DFT results

Task: estimate the LAK result for Zn2Cd4SSe5 in P3m1.
Answer: electron effective mass m* 0.14 m0

Q: What does PBEsol give for GaInPAs in R3m?
A: The average volume per atom is 24.0 Å³/atom.

Task: estimate the PBEsol result for Al2PBi in R-3m.
Answer: density of states at the Fermi level 0.407 states/eV per atom and mean magnitude of the group velocity on the Fermi surface 9.900 10⁵ m/s

Task: estimate the MACE-MPA-0 (machine-learned potential) result for GaPO4 in I-4.
Answer: isotropic shear modulus μ (Hill approximation) 20.72 GPa, Young's modulus (Voigt–Reuss–Hill average) 48.21 GPa, stiffness matrix element C11 59.95 GPa, stiffness matrix element C12 -12.17 GPa, stiffness matrix element C13 18.19 GPa and stiffness matrix element C33 53.27 GPa

Task: estimate the WC result for rhombohedral Al4C3 in R-3m (+3% biaxial strain in the (0001) plane, other dimensions held).
Answer: directional harmonic mean hole mass ⟨1/mh*⟩⁻¹ 0.674 m0

Task: estimate the PBE result for La3Tl in Pm-3m (+1% biaxial strain in the (001) plane).
Answer: calculated energy band gap 0.00 eV
Experiment gives unstrained La3Tl (L1_2, AuCu3 type, Pm-3m) a band gap of 0 eV (a metal, no gap).

Q: What does MACE-MPA-0 (machine-learned potential) give for NiRuTaTi in F-43m (pressurized to 2 GPa)?
A: The average volume per atom is 14.7 Å³/atom.

Task: estimate the PBEsol result for AlIn4P5 in Cm (-1.5% uniaxial deformation along [010]).
Answer: lattice parameter along the a axis 13.60 Å, b 4.037 Å, lattice parameter c 10.06 Å, mass per unit volume 4.413 g/cm^3, mean distance to the closest neighbouring atom 2.467 Å and shortest P–X distance (X in the first shell) 2.369 Å

Task: estimate the rVV10 result for AlBP2 in Amm2.
Answer: ΔEf 0.08 eV/atom

Q: What does PBE give for Au2S3 in Fdd2?
A: The ΔEf is 0.14 eV/atom.

Task: estimate the PBE result for Ti3Ta5C4 in P3m1 (-0.5% uniaxial strain along [0001]).
Answer: average volume per atom 13.5 Å³/atom

Q: What does r2SCAN give for MoAl in Cmmm?
A: The mass per unit volume is 6.539 g/cm^3, the mean distance to the closest neighbouring atom is 2.680 Å, the lattice parameter along the a axis is 3.220 Å, the b is 4.427 Å, the lattice parameter c is 13.14 Å and the mean distance between the aluminum site and the 8 closest atoms is 2.735 Å.